Computed values

rev-vdW-DF2 with HSE06 band edges gives interstitial Mg ($\mathrm{Mg_{i}}$) in zinc-blende ZnS (using elemental reference phases for the atomic chemical potentials) (remark: a lower state may be missing; not checked against measurements) a defect formation energy with E$_{F}$ halfway between the VBM and CBM of 0.89 eV and an equilibrium charge state for a mid-gap Fermi level of 2 e.

rev-vdW-DF2 with HSE06 band edges predicts that interstitial Ni ($\mathrm{Ni_{i}}$) in BiSbTe$_{3}$ [P2/m] (chemically ordered alloy, elemental reservoirs (Δμ$_{i}$ = 0 for all species)) (remark: an unsure finite-size correction; a lower state may be missing; not checked against measurements) has a defect formation energy with E$_{F}$ halfway between the VBM and CBM of 0.59 eV and an equilibrium charge state for a mid-gap Fermi level of 0.00 e.

r2SCAN with HSE06 band edges gives Sn-site Al (AlSn) in inverse spinel zinc orthostannate [P4$_{1}$22] (using elemental reference phases for the atomic chemical potentials) (remark: not checked against measurements) a defect formation energy with E$_{F}$ halfway between the VBM and CBM of -2.00 eV and an equilibrium charge state for a mid-gap Fermi level of -1 e.

r2SCAN with HSE06 band edges predicts that Sr-site Nb (NbSr) in cubic STO [Pm-3m] (using elemental reference phases for the atomic chemical potentials) (remark: not checked against measurements) has a defect formation energy with E$_{F}$ halfway between the VBM and CBM of 0.09 eV and an equilibrium charge state for a mid-gap Fermi level of 3 e.

DFT-HSE06 predicts that Bi-site In (InBi) in rhombohedral bismuth(III) selenide [R-3m] (using elemental reference phases for the atomic chemical potentials) (remark: not checked against measurements) has a defect formation energy with E$_{F}$ halfway between the VBM and CBM of -0.47 eV, an equilibrium charge state for a mid-gap Fermi level of 0.00 e and a defect formation energy at the valence band maximum (q = 0) of -0.47 eV.

rev-vdW-DF2 with HSE06 band edges predicts that Si-site In (InSi) in zirconium silicate [I4$_{1}$/amd] (using elemental reference phases for the atomic chemical potentials) (remark: not converged with the cell's size; not checked against measurements) has a defect formation energy with E$_{F}$ halfway between the VBM and CBM of 6.74 eV and an equilibrium charge state for a mid-gap Fermi level of -1 e.

r2SCAN with HSE06 band edges gives Si-site Nb (NbSi) in silicon carbodiimide nitride [Aea2] (using elemental reference phases for the atomic chemical potentials) (remark: not converged with the cell's size; not checked against measurements) a defect formation energy with E$_{F}$ halfway between the VBM and CBM of 2.35 eV and an equilibrium charge state for a mid-gap Fermi level of 0.00 e.

rev-vdW-DF2 with HSE06 band edges predicts that Ba-site K (KBa) in rhombohedral BTO [R3m] (using elemental reference phases for the atomic chemical potentials) (remark: not checked against measurements) has a defect formation energy with E$_{F}$ halfway between the VBM and CBM of 3.37 eV and an equilibrium charge state for a mid-gap Fermi level of -1 e.

DFT-HSE06 gives Ga-site Cd (CdGa) in ordered Ga$_{0.75}$Al$_{0.25}$P [P-43m] (chemically ordered alloy, elemental reservoirs (Δμ$_{i}$ = 0 for all species)) (remark: not checked against measurements) a defect formation energy with E$_{F}$ halfway between the VBM and CBM of 1.18 eV, an equilibrium charge state for a mid-gap Fermi level of -1 e, a defect formation energy at the valence band maximum (q = 0) of 2.02 eV and a defect formation energy at the valence band maximum (q = -1) of 2.32 eV.

DFT-HSE06 predicts that Ga-site In (InGa) in luzonite-type Ga$_{0.75}$Al$_{0.25}$As (chemically ordered alloy, elemental reservoirs (Δμ$_{i}$ = 0 for all species)) (remark: not checked against measurements) has a defect formation energy with E$_{F}$ halfway between the VBM and CBM of 0.38 eV, an equilibrium charge state for a mid-gap Fermi level of 0.00 e and a defect formation energy at the valence band maximum (q = 0) of 0.38 eV.

r2SCAN+rVV10 with HSE06 band edges gives Cd-site Ir (IrCd) in ordered Mg$_{0.75}$Cd$_{0.25}$Te [P-43m] (chemically ordered alloy, elemental reservoirs (Δμ$_{i}$ = 0 for all species)) (remark: not checked against measurements) a defect formation energy with E$_{F}$ halfway between the VBM and CBM of 3.43 eV and an equilibrium charge state for a mid-gap Fermi level of 0.00 e.

DFT-HSE06 predicts that interstitial Si ($\mathrm{Si_{i}}$) in ordered In$_{0.5}$Al$_{0.5}$P [P-4m2] (using elemental reference phases for the atomic chemical potentials) (remark: a lower state may be missing; not checked against measurements) has a defect formation energy with E$_{F}$ halfway between the VBM and CBM of 3.77 eV, an equilibrium charge state for a mid-gap Fermi level of 2 e, a defect formation energy at the valence band maximum (q = +3) of 1.24 eV, a defect formation energy at the valence band maximum (q = +2) of 1.51 eV, a defect formation energy at the valence band maximum (q = 0) of 3.85 eV and a defect formation energy at the valence band maximum (q = -1) of 5.93 eV.

r2SCAN+rVV10 with HSE06 band edges gives interstitial Na in Al4Sb3As [P-43m] (an ordered alloy, with the pure elements as reservoirs) (remark: a lower state may be missing; not checked against measurements) a defect formation energy with E$_{F}$ halfway between the VBM and CBM of -0.14 eV and an equilibrium charge state for a mid-gap Fermi level of 1 e.

r2SCAN with HSE06 band edges gives Al-site Hf (HfAl) in ordered Ga$_{0.875}$Al$_{0.125}$As [F-43m] (chemically ordered alloy, elemental reservoirs (Δμ$_{i}$ = 0 for all species)) (remark: not checked against measurements) a defect formation energy with E$_{F}$ halfway between the VBM and CBM of 0.93 eV and an equilibrium charge state for a mid-gap Fermi level of 1 e.

rev-vdW-DF2 with HSE06 band edges predicts that Cd-site Ba (BaCd) in zinc-blende cadmium telluride [F-43m] (using elemental reference phases for the atomic chemical potentials) (remark: not converged with the cell's size; not checked against measurements) has a defect formation energy with E$_{F}$ halfway between the VBM and CBM of -1.56 eV and an equilibrium charge state for a mid-gap Fermi level of 0.00 e.

rev-vdW-DF2 with HSE06 band edges predicts that Pb-site Pt (PtPb) in rock-salt lead(II) sulfide (using elemental reference phases for the atomic chemical potentials) (remark: not checked against measurements) has a defect formation energy with E$_{F}$ halfway between the VBM and CBM of 1.93 eV and an equilibrium charge state for a mid-gap Fermi level of -2 e.